Calculated properties

compound, space group, theory, DOS within ~0.2 eV of EF [states/eV per atom], largest single-site spin moment (m_max) [μB], highest atom-resolved orbital moment mL in absolute value [μB]
Rh3Co, "Pm-3m, no. 221", PBEsol+SOC, 1.525, 1.769, 0.085